First-principles data

According to r2SCAN+rVV10, the band of the bend of CH bonded to two C and Zr (mixed with the C-C stretch of CH bonded to two C and Zr; the 4th highest in wavenumber of 6 such; 2 modes per cell) at the reacting site after the step O-SiMe3* + ZrCp(NMe2)3 → O-Zr(C5H5)(NMe2)2* + SiMe3(NMe2) (earlier: SiMe3(NMe2) binds at O-H and loses NMe2 as HNMe2) on alpha-cristobalite SiO₂ (101) surface carrying 4.9 × 10¹⁴ single silanols/cm² (1.6 nm² surface cell) (remark: not checked against measurements; the product may have lower forms) has a surface-normal component of the infrared intensity per cell of 76 km/mol.
At the rev-vdW-DF2 level, MoH2Cp2 adsorbed on Si-terminated tetragonal MoSi2(112) precovered with 7.3 H per nm² (supercell area of 1.65 nm²) (remark: this method missed its lab check on clean surfaces; the surface itself rearranges) shows an E_ads (negative if bound) of -1.40 eV.
At the BEEF-vdW on rev-vdW-DF2 geometries level, an ordered monolayer of the carboxylic acid C13H26O2 (R-COOH → RCOO* + ½ H2, R = dodecyl) on bare Ru(10-10) (4.36 molecules per nm², 1 per cell) (remark: this kind of calculation missed its lab check; such changes were mostly too negative) shows a work function shift ΔΦ on coating of -1.21 eV.
At the HISS level, an ordinary Ge–Ge bond carrying an added H atom near the GeO₂/Ge(001) interface, with the GeO₂ nitrided (depth in Ge = 1.1 Å, relative to interface 2) (remark: one site in one model; its rebonding leaves an atom further out short of a bond; the passivant doesn't stay bonded at the defect; not checked against measurements) shows a binding energy E_b referenced to an isolated H atom, positive for a bound state, with the defect charge unchanged at +1 of 3.90 eV.
At the r2SCAN meta-GGA level, the Sn–C complex (Sn_C–Cᵢ) in cubic diamond (C) (energetically preferred configuration in each charge state) (remark: depends on the cell's size) shows a ΔV_rel (q = -1, E_F = E_V) of 27.7 Å3, a charge-state -1 relaxation volume, Fermi level pinned to the conduction band edge of 26.9 Å3, a min. slope of formation energy vs. (001) biaxial tensile strain across orientational variants of the defect, q = -1, E_F = VBM of -1611 meV/%, a maximum dE_f/dε over defect orientations for biaxial tensile strain in the (001) plane, q = -1, E_F at the VBM of -958 meV/%, a minimum ∂E_form/∂ε over orientations, uniaxial tension along [110] with lateral relaxation, charge state -1, Fermi level at E_v of -868 meV/% and a strain coefficient of the formation energy (tension positive) for uniaxial loading along [110] with free lateral relaxation, most positive over orientations, charge -1, Fermi level at E_V of -418 meV/%.
According to collision-limit rate theory on r2SCAN-D4//ωB97X-D3(BJ), the ligand redistribution GaH(C₂H₅)₂(g) + AlH₃(g) → GaH₂(C₂H₅)(g) + AlH₂(C₂H₅)(g) (remark: not checked against measurements; no saddle was found, and the real rate may be far lower) has a log10 of an upper limit on the rate constant (cm³ molecule⁻¹ s⁻¹) at 100 °C in the high-pressure limit of -9.3, a log10 of an upper limit on the rate constant (cm³ molecule⁻¹ s⁻¹) at 200 °C in the high-pressure limit of -9.3, a log10 of an upper limit on the rate constant (cm³ molecule⁻¹ s⁻¹) at 300 °C in the high-pressure limit of -9.3 and a log10 of an upper limit on the rate constant (cm³ molecule⁻¹ s⁻¹) at 400 °C in the high-pressure limit of -9.2.
According to HSE06 hybrid DFT, the Zr–vacancy complex (Zr_In–V_In) in bixbyite In₂O₃ (space group Ia-3, #206) (charge -1, spin 1/2, on the In site with 6 O at a mean 2.18 Å and the In site with 6 O at a mean 2.19 Å, about C1 symmetry, nucleus: Zr with 6 O at 1.97 to 2.26 Å, part of the defect, 5.37 Å from the atom with the most spin) (remark: this charge is never the stable one; the isotropic part is numerically unsure by about 3 MHz; the isotropic part lacks core polarization) has a ⁹¹Zr Fermi contact term A_iso of 0.05 MHz.
At the HSE06//r2SCAN+rVV10 level, the reaction HBr(g) → Br(surface) + 1/2 H2(g) on initially clean Si(111)-(2×2) adatom–rest-atom surface after adsorption of 10.4 Br atoms per nm² (1.53 nm² supercell) (remark: r2SCAN+rVV10 missed its lab check on metals; a rebuilt layer, which a real surface needn't reach) shows a ΔE_r averaged over coverage from 0 to this value of -1.28 eV.
According to r2SCAN+rVV10, a (001) superlattice of anatase TiO2 and SnO2 (2 and 1 cation planes in turn, stress-free, space group I41/amd) (remark: not checked against measurements) has an effective coordination number (ECoN) of Sn of 5.8, a largest tin shift from the ideal position of 0.00 Å and a largest oxygen shift from the ideal position of 0.15 Å.
At the r2SCAN+rVV10 level, a lone Ir adatom on Ir(111) capped with one pseudomorphic Cu monolayer (remark: the added element's arrangement is assumed) shows a vertical distance above the clean surface's outermost atom at the saddle of the minimum-barrier hop of 1.15 Å and an unsigned Hirshfeld spin moment of the adatom in the transition state for the easiest hop of 1.26 μ_B.
According to r2SCAN ΔSCF on r2SCAN+rVV10 geometries, a C atom (bonded to O and 2 C; one of 2 alike) of intact adsorbed acetylacetone (enol) on hydroxylated monoclinic HfO2(-111), with 2.3 terminal OH, 2.3 bridging OH and 2.3 H2O per nm² (coverage 0.76 per nm²) (remark: its lab check passed, but had no case like this; at best metastable, as a reacted form is lower; less sure, as electrons probably drifted into a level that the hole pulls down) has a C 1s BE (vs. E_vac of the adsorbate-free surface, one-point calibration to experiment) of 292.78 eV.
At the HSE06 on r2SCAN+rVV10 geometries level, zinc and titanium co-doped zinc blende Al₀.₆₇Sc₀.₃₃N, 2.08 at.% Zn and 2.08 at.% Ti on the cation sublattice (σ = 0, single SQS configuration, Al₃₀Sc₁₆TiZnN₄₈) (remark: this method missed its lab check) shows a calculated E_g (counting any defect levels) of 3.50 eV.
According to ωB97M-V//ωB97X-D3(BJ), the reactant complex (RC) of the protolysis AlH(CH₃O)(CH₃)(g) + CH₃OH(g) → AlH(CH₃O)₂(g) + CH₄(g) (singlet spin state) (remark: not checked against measurements) has an enthalpy at 298 K with respect to the infinitely separated reactants of -84.2 kJ/mol.
According to DD-PBE0 on HSE06 geometries, F on C's site next to Ge on Si's site in 4H-SiC (space group P63mc) (4H polytype, charge 0, spin 1/2, on the hexagonal site of Si and the quasi-cubic site of C, about C1 symmetry, nucleus: Si with 4 C at 1.86 to 1.89 Å, 3.33 Å from the atom with the most spin) (remark: the isotropic part lacks core polarization) has a Si-29 contact hyperfine constant of -42.3 MHz and an A_dip(²⁹Si) (A∥ = A_iso + 2A_dip) of -3.51 MHz.
According to HSE06-D3(BJ)//r2SCAN+rVV10, the reaction Ca* + CH3OH(g) → Ca(OCH3)* + H* (on O) at a top Ca atom (originally bonded to 5 O) on clean CaO(100) (1.37 nm² supercell) (remark: not checked against measurements) has a ΔE_rxn for the ligand-uptake step of -1.18 eV.
According to r2SCAN+rVV10, polar orthorhombic (Pca21) ZrO2 with Sn on 6.25% of the cation sites (clamped to the polar phase's (001) plane at +2% biaxial strain, in its own lowest orientation, one quasi-random Zr30Sn2O64 cell) has a Bader charge of Sn (average) of 2.58 e, a Bader charge of Zr (average) of 2.69 e and a Bader charge of O (average) of -1.34 e.